First-principles data

Formula  System  Theory  Remark  Result
gaseous CuBr2  name: copper dibromide  CCSD(T)//ωB97X-D3(BJ)  -  AEA 4.40 eV
out-diffusion of oxygen at the (100) face of rhodium  1.7 × 10¹⁴ O atoms/cm², migration from the most favorable site 2.15–4.3 Å deep to the most favorable one no deeper than 2.15 Å  rev-vdW-DF2  not checked against measurements; the saddle leads to a state with a displaced host atom; not the effective barrier, as the route passes a lower minimum that would trap the atom  E<sub>TS</sub> − E<sub>IS</sub> without zero-point energy 1.41 eV
fluorinated (110) surface of rutile TiO<sub>2</sub> carrying 5.2 F/nm² in terminal positions and 5.2 F/nm² in bridging positions  etch step *TiF + *O + HF(g) + H2O(g) → *TiF-F + *O-H + H2O(g) (HF splitting its H-F bond over TiF and O, with H2O as the proton's relay), 1.15 nm² surface cell  RPBE//r2SCAN+rVV10  not checked against measurements; a higher saddle may lie on the way; sensitive to the slab's thickness; the product is barely a minimum; the saddle covers only a later part of the step; the saddle covers only part of the step; the surface is metastable, as it has a lower form  activation energy of the reverse reaction, measured from the adsorbed products 0.08 eV
hydroxylated wurtzite ZnO(0001), with 5.6 bridging OH per nm²  N atom (in NH2; bonded to 2 H, and to 2 Zn of the surface) of the adsorbed product of the step OH* + NH3 → NH2* + H2O, coverage 0.92 per nm²  r2SCAN ΔSCF on r2SCAN+rVV10 geometries  not checked against measurements; the slab has an unscreened polarization field; the product may have lower forms  N 1s binding energy shift relative to N bonded to 3 H in gas-phase NH<sub>3</sub> -4.26 eV; N 1s XPS shift due to initial-state effects, relative to N with 3 bonded H neighbors in NH<sub>3</sub> vapor -1.19 eV; N 1s core-level shift minus its initial-state part, relative to N bonded to 3 H in gas-phase NH<sub>3</sub> -3.07 eV